Lu2WO6 (C2/c) | DFT (r2SCAN) | nearest neighbours (W–O) 1.80 Å | nearest neighbours (Lu–O) 2.13 Å
orthorhombic LiNaPaTe₃ (Cmcm) | r2SCAN+rVV10 | electrons per atom (filled shells, Pa 6d) 2.6 | electrons per atom (filled shells, Pa 5f) 1.8 | band centre from the valence band top (filled shells, Pa 5f) -0.69 eV | electrons per atom (filled shells, Te 5s) 1.7 | band centre from the valence band top (filled shells, Te 5s) -10.79 eV | electrons per atom (filled shells, Te 5p) 4.6
Ba6IrS2I3 (C2/m) | r2SCAN+rVV10 | electrons per atom (filled shells, I 5p) 5.7 | band centre from the Fermi level (filled shells, I 5p) -5.36 eV
trigonal F₉K₃NaPd₂ (P-3m1) | DFT (r2SCAN) | mean spins with what they induce (Pd) 1.5 μB
cubic CrRh₃ (Pm-3m) | DFT (r2SCAN) | shear modulus 142 GPa | Young's modulus 357 GPa | Poisson ratio 0.25 | density 11.1 g/cm³ | hydrostatic bulk modulus 241 GPa | universal anisotropy index 0.44
triclinic C₁₅H₁₃ClN₂OS (P-1) | r2SCAN+rVV10 | electrons per atom (filled shells, C 2p) 2.7 | band centre from the valence band top (filled shells, C 2p) -5.15 eV | electrons per atom (filled shells, H 1s) 0.7 | band centre from the valence band top (filled shells, H 1s) -5.98 eV | electrons per atom (filled shells, O 2p) 4.1 | band centre from the valence band top (filled shells, O 2p) -4.96 eV
tetragonal Ca₄Ir (I4₁/amd) | DFT (r2SCAN) | permittivity at 633 nm (ε1) -5.5 | permittivity at 633 nm (ε2) 7.4
orthorhombic KLiO₃Ti (Cmcm) | DFT (r2SCAN) | distance to the next valence band 0.00 eV
tetragonal Nb₂PtRh (I4/mmm) | DFT (r2SCAN) | states at Fermi level with spin-orbit coupling 0.72 per eV per atom | cohesive energy with spin-orbit coupling 6.38 eV/atom
WRhPt (Imm2) | DFT (r2SCAN) | shear modulus 153 GPa | Young's modulus 394 GPa | Poisson ratio 0.29 | density 18.1 g/cm³ | hydrostatic bulk modulus 312 GPa | universal anisotropy index 0.71
triclinic C₂₄H₂₄N₂O₁₂ (P-1) | r2SCAN+rVV10 shifted to the HSE06 gap | refractive index at 589 nm (at 37° from a) 1.90 | refractive index at 589 nm (at 48° from b) 2.09 | refractive index at 589 nm (at 42° from b) 2.79
orthorhombic NbRuTa₁₄ (Cmmm) | DFT (r2SCAN) | mean Bader charge (Ta) 0.10 e | mean Bader charge (Nb) 0.14 e | mean Bader charge (Ru) -1.50 e
orthorhombic FeNNb₃ (Cmcm) | DFT (r2SCAN) | states at the Fermi level 0.67 per eV per atom
tetragonal As₃CoIr₄La₂ (P-4m2) | DFT (r2SCAN) | quadrupole coupling size (Co) 48.1 MHz | highest NQR line (Co) 10.3 MHz
orthorhombic Mn₂PuS₄ (Cmcm) | DFT (r2SCAN) | states at Fermi level with spin-orbit coupling 0.52 per eV per atom
rhombohedral CsO₈S₂Tl (R-3) | r2SCAN + SOC | valence spin splitting 0.00 meV | valence spin splitting coefficient α 0.00 eV Å | conduction spin splitting 0.00 meV | conduction spin splitting coefficient α 0.00 eV Å